r2SCAN+D4 predicts that AlCs2Cl5 (I4mm, #107) has a lowest optical phonon at the zone centre (negative if imaginary) of 40.40 cm⁻¹, a mean electronic relative permittivity of 2.425, a long-wavelength refractive index (mean over directions) of 1.557 and a birefringence (extraordinary less ordinary index) of -0.022.

r2SCAN predicts that GaZnPS (R3m, #160) has a volume of 20.0 Å³/atom.

PBEsol gives GaSb3N3As (P3m1) a volume of 18.7 Å³/atom.

HSEsol+SOC predicts that SnInSb (P3m1, #156) (-1.5% [0001] uniaxial strain) has a computed band gap of 0.00 eV.

r2SCAN+D3(BJ)-ATM gives YHf2N3 (P-3m1) a density of states within about 0.2 eV of the Fermi level of 0.237 states/eV per atom.

HSE06 predicts that PtV5 (Cmmm, #65) has a volume of 13.3 Å³/atom.

HSE06 gives MgCaSe2 (P4/mmm, #123) ((100) plane strained biaxially by -0.5%) a computed band gap of 2.12 eV.

PBEsol predicts that Mg3Zn3S2Se2Te2 (P1) (remark: doubtful) has a static dielectric constant of 9.2.

r2SCAN gives RaMg2SeS2 (Immm) a volume of 25.0 Å³/atom.

HSE06+BSE predicts that RbAuO2 (Cmcm) has a binding energy of the lowest direct exciton of 2.297 eV.

PBEsol predicts that Ti2CoRuPt2Al2 (C222) has a volume of 13.9 Å³/atom.

HSE06 gives PbSnTe2 (P4/mmm, #123) a volume of 33.4 Å³/atom.

OFR2 gives Al4N3P (P3m1, #156) (under an applied pressure of 3 GPa) a volume of 12.3 Å³/atom.

r2SCAN+SOC predicts that Pd2LaMgLi (I-4m2, #119) (+0.8% [100] uniaxial strain) has a density of states within about 0.2 eV of the Fermi level of 0.460 states/eV per atom, an energy relative to the unstrained cell of 0.248 meV/atom and a uniaxial stress, positive in tension of 0.507 GPa.

r2SCAN predicts that Y4P3Se (I4/mmm, #139) has a formation energy of -2.00 eV/atom.

EV93 gives CdZnGeSe4 (I-4, #82) a computed band gap of 2.08 eV.

r2SCAN predicts that Rb2NaLiZn2O4 (Cm) has a static dielectric constant of 10.1.

LDA predicts that alpha-PbO2-type germanium dioxide (under +3.6% shear between [001] and [010]) has a computed band gap of 2.07 eV. As measured, unstrained GeO2 (amorphous) has an optical gap of 5.63 eV.

LDA predicts that TiSiC2 (P3m1) has a bulk modulus of 187 GPa.

SevenNet-l3i5 (machine-learned potential) gives LiRb5SOTe (P4mm, #99) a shear modulus (Hill average) of 4.40 GPa, a Young's modulus (Hill average) of 12.05 GPa, an elastic constant C11 of 25.59 GPa, an elastic constant C12 of 7.37 GPa, an elastic constant C13 of 11.84 GPa and an elastic constant C33 of 24.34 GPa.

SevenNet-0 (machine-learned potential) gives AlZnBSe4 (I-4, #82) a lowest optical phonon at the zone centre (negative if imaginary) of 66.28 cm⁻¹.

r2SCAN+rVV10 gives SrCr2C2 (I4/mmm) (-1% biaxial strain in the (001) plane) a density of states within about 0.2 eV of the Fermi level of 0.584 states/eV per atom, a spin polarisation near the Fermi level of 37.65 % and a largest spin moment on one atom of 1.672 μB.

r2SCAN-L predicts that ZnCuNiSr (R3m, #160) has a formation energy of -0.19 eV/atom.

MS-B86bl predicts that Nb4Ta3 (I4/mmm, #139) has a volume of 17.8 Å³/atom.

r2SCAN gives AgW5 (Cmmm, #65) a lowest optical phonon at the zone centre (negative if imaginary) of 59.49 cm⁻¹.

PET-OMat-S (machine-learned potential) predicts that Al3Rh2Nb (P4/mmm, #123) ((001) plane strained biaxially by +2%) has an energy relative to the unstrained cell of 8.547 meV/atom and a mean in-plane stress, positive in tension of 4.630 GPa.

PBEsol predicts that K2RbTeF (P4/mmm, #123) has a computed band gap of 2.23 eV.

HSE06 gives Ag3BaSi (R3m, #160) a computed band gap of 0.00 eV.

WC gives CdMgS2 (R3m, #160) a volume of 23.6 Å³/atom.

PET-OMat-S (machine-learned potential) gives Ru2Ni (P-3m1) (+0.8% biaxial strain in the (0001) plane) an energy relative to the unstrained cell of 2.840 meV/atom and a mean in-plane stress, positive in tension of 4.269 GPa.

r2SCAN gives CuK4RbO2Se (P4/mmm, #123) a lattice constant a of 5.266 Å, a lattice constant c of 9.061 Å, a density of 2.751 g/cm³ and a mean distance to the nearest neighbour of 2.475 Å.

TASK gives HgMgSeTe (P3m1, #156) a computed smallest direct gap of 0.566 eV.